Simulation summary

formula; system; theory; remark; result
SiHCl₃(a) → SiCl₃(a) + H(a) on Si-terminated t-MoSi₂(112) predosed to a coverage of 16.9 F atoms/nm²; periodic surface cell of 1.24 square nanometres; RPBE//rev-vdW-DF2; "the layer has a lower arrangement that the search missed; the surface itself rearranges; the layer rearranges into a higher form than its reference, and a lower one may exist; may include a further rebuilding of the surface; further bonds break past the saddle"; "transition-state level on the energy profile, with the gas-phase reactant as zero 4.36 eV; transition-state energy relative to that on the clean surface, both referenced to the gas phase 3.46 eV"
the reaction AlH2(dmap)* → AlH2* + dmap* on Al/Cu-terminated θ-CuAl2(101); dmap: 1-dimethylamino-2-propoxide; optB88-vdW//rev-vdW-DF2; "the same calculation in rev-vdW-DF2 missed its lab check; the barrier may be far too high, as the path may not begin at the reactant's lowest pose; DFT didn't follow the whole path"; transition-state level on the energy profile, with the gas-phase reactant as zero -0.83 eV
the reaction Al(N(CH3)2)3* → Al(N(CH3)2)2* + N(CH3)2* on Al-terminated RuAl(100) precovered with 11.2 F per nm²; 1.61 nm² cell; rev-vdW-DF2; "this method missed its lab check on clean surfaces' barriers; the barrier may be too high, as the path starts above the reactants' lowest state; the layer rearranges into a higher form than its reference, and a lower one may exist; the search may have missed a lower arrangement of the layer; any barrier to entering the layer is left out"; transition-state level on the energy profile, with the gas-phase reactant as zero -2.06 eV
reaction chd* → cyclo[CH2CHCHCHCHCH]* + H* on Mo(110) precovered with 1.1 PhMe per nm²; 1.75 nm² cell, chd: 1,3-cyclohexadiene; optB88-vdW//rev-vdW-DF2; "the same calculation in rev-vdW-DF2 missed its lab check on clean surfaces' barriers; any barrier to entering the layer is left out"; transition-state level on the energy profile, with the gas-phase reactant as zero -2.12 eV
reaction SiH3N(CH3)2* → N(CH3)2* + SiH3* on Ni/Si-terminated NiSi(111) precovered with 1.9 (EtCp) per nm²; periodic surface cell of 1.54 square nanometres; r2SCAN+rVV10//rev-vdW-DF2; "the same calculation in rev-vdW-DF2 missed its lab check on clean surfaces' barriers; any barrier to entering the layer is left out"; transition-state level on the energy profile, with the gas-phase reactant as zero -0.61 eV
SiH₃N(CH₃)₂(a) → SiH₂N(CH₃)₂(a) + H(a) on Si-terminated t-WSi₂(112) predosed to a coverage of 12.9 O atoms/nm²; periodic surface cell of 1.24 square nanometres; rev-vdW-DF2; "this method missed its lab check on clean surfaces' barriers; the surface itself rearranges; may include a further rebuilding of the surface; any barrier to entering the layer is left out"; transition-state level on the energy profile, with the gas-phase reactant as zero -0.17 eV
adsorbed Si₃H₈ splitting into adsorbed SiH₃SiH₂ and adsorbed SiH₃ on the Si-terminated (110) facet of Mo₃Si, precovered with 3.0 CO nm⁻²; periodic surface cell of 1.35 square nanometres; RPBE//rev-vdW-DF2; -; "transition-state level on the energy profile, with the gas-phase reactant as zero -0.46 eV; transition-state energy relative to that on the clean surface, both referenced to the gas phase 0.10 eV"
formation of C₂H₅* and I* from CH₃CH₂I* on the Rh(111) slab with EtCp preadsorbed at a surface density of 1.9 nm⁻²; periodic surface cell of 1.57 square nanometres; r2SCAN+rVV10//rev-vdW-DF2; "the same calculation in rev-vdW-DF2 missed its lab check on clean surfaces' barriers; any barrier to entering the layer is left out; the slab's lower magnetic state isn't used"; transition-state level on the energy profile, with the gas-phase reactant as zero -0.88 eV
the reaction Ru(acac)2(CO)2* → Ru(CH3C(O)CHC(CH2)O)(acac)(CO)2* + H* on Ru(10-15) precovered with 5.9 CO per nm²; 1.69 nm² cell, acac: acetylacetonate; rev-vdW-DF2; "this method missed its lab check on clean surfaces' barriers; any barrier to entering the layer is left out"; transition-state level on the energy profile, with the gas-phase reactant as zero -2.10 eV
elementary step CH₃CH(CH₃)OH* + * → CH₃C(CH₃)OH* + H* on Pt(111); -; RPBE//rev-vdW-DF2; further bonds break past the saddle; transition-state level on the energy profile, with the gas-phase reactant as zero 0.67 eV
formation of Al(CH₃)₂* and Cl* from Al(CH₃)₂Cl* on the Al/Ni-terminated NiAl(110) slab with CO preadsorbed at a surface density of 8.5 nm⁻²; periodic surface cell of 0.94 square nanometres; optB88-vdW//rev-vdW-DF2; "the same calculation in rev-vdW-DF2 missed its lab check on clean surfaces' barriers; the saddle has no imaginary mode on a rigid slab; any barrier to entering the layer is left out"; transition-state level on the energy profile, with the gas-phase reactant as zero -0.42 eV
the reaction SiH3N(CH3)2* → SiH2N(CH3)2* + H* on Co/Si-terminated CoSi(100) precovered with 4.3 PF3 per nm²; 1.17 nm² cell; RPBE//rev-vdW-DF2; -; "transition-state level on the energy profile, with the gas-phase reactant as zero 0.34 eV; transition-state energy relative to that on the clean surface, both referenced to the gas phase 1.07 eV"